GaAl7N8 (Cm), substitutional Sb impurity at the Al site, ordered compound, not a random alloy, Wyckoff site 4b, 4 × N at d_avg = 1.89 Å by HSE06 (remark: the host's gap may be too narrow) → ε(0/2-) − Ev 4.73 eV, Ec − ε(0/2-) 0.50 eV
Si, H-C pair (H(i)–C(i)), lowest-energy structure taken separately for each charge by r2SCAN → ε(+/0) − Ev 0.30 eV, pressure dependence of the (+1/0) level above EV, d(ET − EV)/dP -11 meV/GPa, d[EC − ε(+1/0)]/dP -7 meV/GPa
alpha-GeSe (Pnma), Hf on Ge's site by DD-RSH-CAM (remark: spin-orbit coupling matters here, and is left out; a less sure level; less sure for a partly filled d or f shell) → ε(2+/+) − Ev 0.79 eV, Ec − ε(2+/+) 0.50 eV, ε(+/0) − Ev 1.08 eV, Ec − ε(+/0) 0.21 eV
Mo-substitutional Cu in freestanding ML 2H-MoSe2 by HSE06 (remark: such values missed their lab check) → ε(+/0) − Ev 0.19 eV, Ec − ε(+/0) 1.78 eV, ε(+1/0) vs. vacuum -5.53 eV, ε(0/-) − Ev 1.25 eV, Ec − ε(0/-) 0.73 eV, ε(0/-1) vs. vacuum -4.48 eV